Simulation summary

| Formula | Symmetry | Functional | Result |
|---|---|---|---|
| In$_{5}$P$_{4}$As | R3m | DFT-PBE | arithmetic mean of the Voigt and Reuss shear moduli 29.59 GPa; E$_{VRH}$ 75.66 GPa; C$_{11}$ 102.3 GPa; C$_{12}$ 37.01 GPa |
| Sc$_{4}$AlN$_{5}$ | C2/m | DFT-PBEsol | arithmetic mean of the Voigt and Reuss shear moduli 158.5 GPa; E$_{VRH}$ 382.3 GPa; Poisson's ratio ν$_{H}$ in the Hill approximation 0.206; speed of sound (longitudinal, polycrystalline) 9.966 km/s; transverse acoustic velocity v$_{T}$ in polycrystalline form 6.062 km/s; elastic Debye temperature θ$_{D}$ 905.9 K |